| formula | symmetry | system | method | remark | result | experiment |
|---|---|---|---|---|---|---|
| monoclinic Re3WN4Cl8 | C2 | - | r²SCAN+U+rVV10 | the magnetic order is undecided | net magnetization 0.1 μ_B/atom | - |
| normal spinel Al2MgO4 | - | - | DFT-r2SCAN | - | bulk modulus B 201 GPa | bulk modulus = 196.2 GPa |
| rhombohedral Pt3K4Ge5 | R3 | nonmagnetic calculation | DFT-r2SCAN | - | average volume per atom 26 Å³ per atom | - |
| triclinic FeNiO3 | P-1 | - | r²SCAN+U | - | average volume per atom 10 Å³ per atom | - |
| rhombohedral Mg2EuSbO6 | R3 | - | DFT-r2SCAN | - | ρ 5.86 g/cm³; formation energy with respect to competing phases 70 meV atom⁻¹; cohesive energy of the solid 5.06 eV per atom | - |
| rhombohedral Mg2H13B3 | R32 | - | DFT-HSE06 | - | theoretical Eg^dir 7.28 eV | - |
| tetragonal CrMnLiF6 | P42nm | - | r²SCAN+U | - | ρ 3.67 g/cm³ | CrMnLiF6 (trigonal, P321): density = 3.698 g/cm³ (X-ray density) |
| monoclinic Rb2SbBrCl4 | Cm | - | r²SCAN+rVV10 | - | ρ 3.33 g/cm³; formation energy with respect to competing phases 20 meV atom⁻¹; cohesive energy of the solid 3.03 eV per atom | - |